ZrHfN₂ (space group P4/mmm), lattice fixed to that of ZrTiN₂ | PBEsol | mean NN distance 2.200 Å | ⟨dNN⟩ (Hf site, 6-fold coordination) 2.204 Å
yttrium orthotantalate (space group I4₁md) | SevenNet-0 (machine-learned potential) | lowest zone-center optical phonon frequency (negative if imaginary) 68.31 cm^-1
Mo₃ReS₈ (space group Pmm2), biaxial ε∥ = +2%, (010) plane | PBE+D3(BJ) | length of lattice vector a 3.196 Å | length of lattice vector b 11.94 Å | length of lattice vector c 5.559 Å | density ρ 5.717 g/cm3 | mean NN distance 2.400 Å | minimum first-shell distance around Mo 2.401 Å
barium sulphide (space group P6₃/mmc), uniaxial strain ∥ [1-100]: +2.4% | PET-OMat-S (machine-learned potential) | elastic strain energy 3.149 meV per atom | uniaxial stress (+ tensile, − compressive) 1.248 GPa
TlI (space group Fm-3m), +1% biaxial strain in the (001) plane | PBE | density ρ 5.978 g/cm3 | mean NN distance 3.553 Å | minimum first-shell distance around Tl 3.553 Å | longest Tl–neighbour distance in the first coordination sphere 3.599 Å | out-of-plane strain ε⊥ for the (001) orientation -0.269 % [experiment: unstrained TlI (yellow rhombic, Cmcm): density = 7.1 g/cm³]
KLaSn2O6 (space group P4/mmm) | PBEsol | atomic volume 13.4 Å3/atom
hafnium zirconate (space group P-4m2), +1.5% (001) biaxial strain, out-of-plane dimension fixed | LDA | elastic strain energy 9.084 meV per atom | mean biaxial stress (tension positive) 9.316 GPa
MnFe2CoB2 (space group Cmm2) | PBE (remark: doubtful: it includes the strain energy of another functional's geometry) | E_form -0.29 eV/atom
HfSnSi₂O₈ (space group I-4m2) | PBEsol | electron effective mass m* 0.42 m₀
V4Ag5 (space group I4/mmm) | PBE | computed band gap 0.00 eV
Al₃GaO₆ (space group Cm) | PBEsol | minimum first-shell distance around Ga 1.931 Å | longest Ga–neighbour distance in the first coordination sphere 2.058 Å
Zr₃TiO₈ (space group Amm2) | LDA | computed band gap 2.72 eV
2H-tin(IV) sulfide (space group P-3m1), uniaxial strain ∥ [1-100]: +2% | PBE+D3(BJ) | elastic strain energy 3.037 meV per atom | uniaxial stress (+ tensile, − compressive) 2.187 GPa
ReNbTe₄ (space group P3m1) | RPBE | N(E) within ~0.2 eV of EF 0.707 states/eV per atom | DOS spin polarization near EF 31.23 % | largest atomic spin magnetic moment 0.956 μ_B
Cr₂ZrCN₂ (space group I4mm), -3.6% (001) biaxial strain, out-of-plane dimension fixed | r²SCAN+rVV10 | net magnetization 0.84 μB/atom
SrCaPbTiO6 (space group I-4), -2.25% biaxial strain in the (001) plane, other dimensions held | HSE06 (remark: doubtful: it includes the strain energy of another functional's geometry) | elastic strain energy 14.88 meV per atom